Computed values

non-crystalline In–Ga–Zn oxide with [In]:[Ga]:[Zn] = 1:2:1, O atom (bonded to 1 In, 1 Ga and 2 Zn at 1.85 to 2.18 Å), quenched, defect-free, sample ID 4; DFT-r2SCAN (remark: such values missed their lab check; a learned potential made the glass); ¹⁷O quadrupole coupling C_Q (eQV_zz/h) -1.84 MHz; η<sub>Q</sub> 0.16
InGaZnO<sub>4</sub> (amorphous, quench rate = 3 K/ps), O atom (bonded to 4 In at 2.11 to 2.20 Å), quenched, defect-free, sample ID 4; r²SCAN with semicore states (remark: such values missed their lab check; a learned potential made the glass); ¹⁷O quadrupole coupling C_Q (eQV_zz/h) -1.40 MHz
amorphous In-Zn-O with In:Zn = 1:3, O atom (bonded to 1 In and 3 Zn; 2.74 Å from the defect) at an O vacancy holding one H (charge +1; as H on metal; the missing O was bonded to 1 In and 3 Zn; nearest metals In at 1.9 Å, Zn at 2.0 Å, Zn at 2.0 Å, Zn at 2.3 Å and Zn at 3.4 Å); DFT-r2SCAN (remark: such values missed their lab check; a learned potential made the glass; includes a lasting rearrangement of the glass); ¹⁷O quadrupole coupling C_Q (eQV_zz/h) -2.41 MHz; η<sub>Q</sub> 0.82
non-crystalline In–Ga–Zn oxide with [In]:[Ga]:[Zn] = 3:1:1, O atom (bonded to 1 In, 1 Ga and 2 Zn; 3.56 Å from the defect) at an O vacancy holding one H (charge +1; as H on metal; the missing O was bonded to 2 In and 1 Zn; nearest metals In at 1.9 Å, In at 2.2 Å, Zn at 3.0 Å, Ga at 3.2 Å and In at 3.7 Å); DFT-r2SCAN (remark: such values missed their lab check; a learned potential made the glass; includes a lasting rearrangement of the glass); ¹⁷O quadrupole coupling C_Q (eQV_zz/h) 1.95 MHz; η<sub>Q</sub> 0.56
non-crystalline In–Ga–Zn oxide with [In]:[Ga]:[Zn] = 2:2:1, O atom (bonded to 3 Zn at 1.85 to 1.93 Å), quenched, defect-free, sample ID 3; DFT-r2SCAN (remark: such values missed their lab check; a learned potential made the glass); ¹⁷O quadrupole coupling C_Q (eQV_zz/h) -4.68 MHz; η<sub>Q</sub> 0.89
amorphous Ga-Zn-O with Ga:Zn = 5:1, O atom (bonded to 2 Ga and 1 Zn at 1.82 to 1.91 Å), quenched, defect-free, sample ID 1; r²SCAN with semicore states (remark: such values missed their lab check; a learned potential made the glass); ¹⁷O quadrupole coupling C_Q (eQV_zz/h) 5.85 MHz
non-crystalline In–Ga–Zn oxide with [In]:[Ga]:[Zn] = 1:3:2, O atom (bonded to 1 In and 2 Ga; 3.93 Å from the defect) at interstitial H (charge -1; as a hydroxyl; nearest metals Zn at 2.4 Å, In at 2.7 Å, In at 2.8 Å, Ga at 2.8 Å and Ga at 3.0 Å); DFT-r2SCAN (remark: such values missed their lab check; a learned potential made the glass; it may ionize in a larger cell; metals trap two of the electrons, and in HSE06 such forms are almost never as stable as charge +1); ¹⁷O quadrupole coupling C_Q (eQV_zz/h) 4.13 MHz; η<sub>Q</sub> 0.33
non-crystalline In–Ga–Zn oxide with [In]:[Ga]:[Zn] = 2:1:1, O atom (bonded to 1 In, 1 Ga and 2 Zn; 3.04 Å from the defect) at an O vacancy holding two H (charge 0; as two H on metals; the missing O was bonded to 1 In, 1 Ga and 1 Zn; nearest metals Zn at 1.5 Å, Ga at 2.0 Å, In at 2.2 Å, Ga at 2.8 Å and Zn at 3.7 Å); DFT-r2SCAN (remark: such values missed their lab check; a learned potential made the glass); ¹⁷O quadrupole coupling C_Q (eQV_zz/h) -2.41 MHz; η<sub>Q</sub> 0.56
amorphous Ga-Zn-O with Ga:Zn = 2:1, O atom (bonded to 2 Ga and 1 Zn; 2.73 Å from the defect) at interstitial H (charge -1; as a hydroxyl; nearest metals Ga at 2.4 Å, Zn at 2.4 Å, Ga at 2.7 Å, Ga at 2.9 Å and Ga at 2.9 Å); LAK on r²SCAN geometries (remark: such values missed their lab check; a learned potential made the glass; metals trap two of the electrons, and in HSE06 such forms are almost never as stable as charge +1; includes a lasting rearrangement of the glass); ¹⁷O quadrupole coupling C_Q (eQV_zz/h) 4.85 MHz
non-crystalline In–Ga–Zn oxide with [In]:[Ga]:[Zn] = 2:1:3, O atom (bonded to 1 Ga and 3 Zn; 3.96 Å from the defect) at an O vacancy (charge +2; the missing O was bonded to 1 In and 2 Zn; nearest metals Zn at 2.2 Å, Zn at 2.3 Å, In at 2.4 Å, Zn at 3.1 Å and In at 3.1 Å); LAK on r²SCAN geometries (remark: such values missed their lab check; a learned potential made the glass); ¹⁷O quadrupole coupling C_Q (eQV_zz/h) -3.65 MHz
amorphous In-Ga-Zn oxide (In:Ga:Zn = 1:4:1), O atom (neighbours Ga at 1.86 Å (which has 4 O), Ga at 1.87 Å (4 O), Zn at 2.32 Å (5 O), In at 2.42 Å (4 O); 3.23 Å from the defect) at an O vacancy (charge 0; the missing O was bonded to 1 In and 1 Ga; nearest metals Ga at 1.6 Å, In at 1.7 Å, Ga at 2.8 Å, Zn at 3.0 Å and Ga at 3.7 Å); LAK on r²SCAN geometries (remark: such values missed their lab check; a learned potential made the glass); ¹⁷O quadrupole coupling C_Q (eQV_zz/h) 4.50 MHz; η<sub>Q</sub> 0.55
non-crystalline In–Ga–Zn oxide with [In]:[Ga]:[Zn] = 2:1:2, O atom (bonded to 3 In; to 3 In and 1 Ga without the defect; 2.86 Å from the defect) at an O vacancy (charge +2; the missing O was bonded to 2 In and 2 Zn; nearest metals In at 2.4 Å, Zn at 2.7 Å, In at 2.8 Å, Zn at 3.2 Å and In at 3.6 Å); DFT-r2SCAN (remark: such values missed their lab check; a learned potential made the glass; includes a lasting rearrangement of the glass); ¹⁷O quadrupole coupling C_Q (eQV_zz/h) 4.31 MHz; η<sub>Q</sub> 0.55
non-crystalline In–Ga–Zn oxide with [In]:[Ga]:[Zn] = 3:1:2, O atom (bonded to 2 In and 1 Ga at 1.88 to 2.13 Å), quenched, defect-free, sample ID 7; LAK on r²SCAN geometries (remark: such values missed their lab check; a learned potential made the glass); ¹⁷O quadrupole coupling C_Q (eQV_zz/h) 3.02 MHz
non-crystalline In–Ga–Zn oxide with [In]:[Ga]:[Zn] = 1:1:2, O atom (bonded to 1 In and 3 Zn; 3.41 Å from the defect) at an O vacancy holding two H (charge +2; as one H on metal and a hydroxyl; the missing O was bonded to 1 In, 1 Ga and 2 Zn; nearest metals In at 2.0 Å, Zn at 2.2 Å, Zn at 2.4 Å, Ga at 2.6 Å and Zn at 3.5 Å); DFT-r2SCAN (remark: such values missed their lab check; a learned potential made the glass; includes a lasting rearrangement of the glass); ¹⁷O quadrupole coupling C_Q (eQV_zz/h) -3.09 MHz; η<sub>Q</sub> 0.46
amorphous In-Ga-Zn oxide (In:Ga:Zn = 2:3:1), O atom (neighbours Ga at 1.86 Å (which has 3 O), Zn at 1.89 Å (3 O), In at 2.11 Å (5 O); 2.09 Å from the defect) at an O vacancy holding one H (charge +1; as H on metal; the missing O was bonded to 2 In, 1 Ga and 1 Zn; nearest metals Ga at 1.8 Å, In at 2.1 Å, Zn at 2.5 Å, In at 2.5 Å and In at 3.6 Å); DFT-r2SCAN (remark: such values missed their lab check; a learned potential made the glass); ¹⁷O quadrupole coupling C_Q (eQV_zz/h) 5.15 MHz; η<sub>Q</sub> 0.23
amorphous In-Ga-O with In:Ga = 2:1, O atom (bonded to 2 In and 2 Ga at 2.00 to 2.19 Å), quenched, defect-free, sample ID 2; r²SCAN with semicore states (remark: such values missed their lab check; a learned potential made the glass); ¹⁷O quadrupole coupling C_Q (eQV_zz/h) -2.51 MHz